Task: estimate the DFT (r2SCAN) result for the complex formed by substitutional F on the O site and substitutional N on the O site in cubic Y2O3 (ground-state configuration in each charge state) (remark: the pair may not be bound; the supercell may bias an open shell's anisotropy; not checked against measurements).
Answer: slope of the formation energy with tensile biaxial strain in the (001) plane (charge +3, Fermi level at the valence band top, minimum over orientations) -125 meV/%, slope of the formation energy with tensile biaxial strain in the (001) plane (charge +3, Fermi level at the valence band top, maximum over orientations) 30 meV/%, slope of the formation energy with tensile strain under uniaxial stress along [110] (charge +3, Fermi level at the valence band top, minimum over orientations) -60 meV/% and slope of the formation energy with tensile strain under uniaxial stress along [110] (charge +3, Fermi level at the valence band top, maximum over orientations) 45 meV/%

Task: estimate the transition-state theory on optB88-vdW//r²SCAN+rVV10 result for bis(ethylcyclopentadienyl)ruthenium adsorbed on a full inhibitor layer of acetic acid (bound by AcOH → C2H3O* + O* + ½ H2; 3.9 per nm²), less one molecule per cell, on bare Mo(110) (1.54 nm² cell) (remark: not checked against measurements; with estimated vibrations).
Answer: Arrhenius activation energy of molecular desorption (250 °C) 1.25 eV, log10 of the rate constant of molecular desorption in s⁻¹ (150 °C) 3.3, log10 of the rate constant of molecular desorption in s⁻¹ (250 °C) 6.2 and log10 of the rate constant of molecular desorption in s⁻¹ (350 °C) 8.1